one Li atom on a free-standing 1H-WS$_2$ sheet with an isolated W vacancy by RPBE on r2SCAN+rVV10 geometries (remark: the same calculation in r2SCAN+rVV10 missed its lab check) => E$_b$ at the lowest-energy site, relative to the free atom (positive = bound) 3.86 eV, energy of the transition state for crossing the sheet, with the free atom as zero -3.11 eV, relative energy of the deepest site (zero: adatom on pristine sheet) -2.92 eV, energy difference between the penetration transition state and an adatom on the pristine sheet, positive if the transition state is higher -2.16 eV
cubic Cu (Fm$\bar{3}$m), substitutional-interstitial W-H pair (W on the Cu site), 108-site supercell, pair separation 1.81 Å, 3 common host neighbors, H coordinated by 3 Cu by RPBE on rescaled r2SCAN geometries (remark: not checked against measurements; may not be converged with the k-mesh) => binding energy E$_b$ (positive values indicate an attractive interaction) 0.070 eV
one Ga atom on a perfect GaSe monolayer without a substrate by rev-vdW-DF2 on r2SCAN+rVV10 geometries (remark: the same calculation in r2SCAN+rVV10 missed its lab check; may not be converged) => E$_b$ at the lowest-energy site, relative to the free atom (positive = bound) 0.95 eV, energy of the transition state for crossing the sheet, with the free atom as zero 0.64 eV
one Ru atom on free-standing monolayer h-BN with a six-atom hole (one ring) whose 6 rim atoms each carry one H by HSE06+rVV10 on r2SCAN+rVV10 geometries (remark: the same calculation in r2SCAN+rVV10 missed its lab check; a lower site may be missing; the atom pulls one of the sheet's from its place; a lower state that displaces an atom of the sheet isn't counted) => E$_b$ at the lowest-energy site, relative to the free atom (positive = bound) 1.40 eV, relative energy of the deepest site (zero: adatom on pristine sheet) -0.60 eV
one Y atom on a free-standing 1H-WS$_2$ sheet with an isolated W vacancy by RPBE on r2SCAN+rVV10 geometries (remark: the same calculation in r2SCAN+rVV10 missed its lab check) => E$_b$ at the lowest-energy site, relative to the free atom (positive = bound) 8.86 eV, energy of the transition state for crossing the sheet, with the free atom as zero -5.48 eV, relative energy of the deepest site (zero: adatom on pristine sheet) -7.63 eV, energy difference between the penetration transition state and an adatom on the pristine sheet, positive if the transition state is higher -4.25 eV
tetragonal CuAl$_2$ (I4/mcm), interstitial O-O pair, O atoms separated by 4.83 Å in a θ-phase supercell of 96 sites, each next to 4 Al, no host atom adjacent to both by RPBE on rescaled r2SCAN geometries (remark: not checked against measurements) => binding energy E$_b$ (positive values indicate an attractive interaction) -0.036 eV
one Mn atom on a free-standing 1H-MoSe$_2$ sheet with an isolated Mo vacancy by r2SCAN+rVV10 (remark: this method missed its lab check) => E$_b$ at the lowest-energy site, relative to the free atom (positive = bound) 7.81 eV, formation energy at the most stable site, referenced to bulk Mn -4.35 eV, relative energy of the deepest site (zero: adatom on pristine sheet) -6.93 eV
one zinc atom on an unsupported 1H-phase MoS$_2$ monolayer with one sulfur vacancy on the upper side by HSE06+rVV10 on r2SCAN+rVV10 geometries (remark: the same calculation in r2SCAN+rVV10 missed its lab check) => E$_b$ at the lowest-energy site, relative to the free atom (positive = bound) 1.36 eV, energy of the transition state for crossing the sheet, with the free atom as zero 3.70 eV, relative energy of the deepest site (zero: adatom on pristine sheet) -1.15 eV, energy difference between the penetration transition state and an adatom on the pristine sheet, positive if the transition state is higher 3.91 eV
one Cu atom on free-standing monolayer 1H-MoS2 with two S vacancies, one in each face and as close as they can be, at 4% biaxial tension by HSE06+rVV10 on r2SCAN+rVV10 geometries (remark: the same calculation in r2SCAN+rVV10 missed its lab check) => E$_b$ at the lowest-energy site, relative to the free atom (positive = bound) 3.49 eV, energy of the transition state for crossing the sheet, with the free atom as zero -2.57 eV, relative energy of the deepest site (zero: adatom on pristine sheet) -1.50 eV, energy difference between the penetration transition state and an adatom on the pristine sheet, positive if the transition state is higher -0.58 eV
Ir (Fm-3m), Al-Al pair (Al on Ir's site), 108-site supercell, 4.72 Å apart, on lattice sites 4.72 Å apart, sharing 2 host neighbours by RPBE on rescaled r2SCAN geometries (remark: the same calculation in r2SCAN missed its lab check on indium's pairs in Cu and Ag) => binding energy E$_b$ (positive values indicate an attractive interaction) -0.050 eV
one palladium atom on an unsupported, defect-free monolayer of 1H-WSe$_2$ by HSE06+rVV10 on r2SCAN+rVV10 geometries (remark: the same calculation in r2SCAN+rVV10 missed its lab check) => E$_b$ at the lowest-energy site, relative to the free atom (positive = bound) 1.88 eV, energy of the transition state for crossing the sheet, with the free atom as zero 2.09 eV
single Pt adatom on free-standing pristine graphene by RPBE on r2SCAN+rVV10 geometries (remark: the same calculation in r2SCAN+rVV10 missed its lab check) => E$_b$ at the lowest-energy site, relative to the free atom (positive = bound) 1.09 eV, energy of the transition state for crossing the sheet, with the free atom as zero 7.33 eV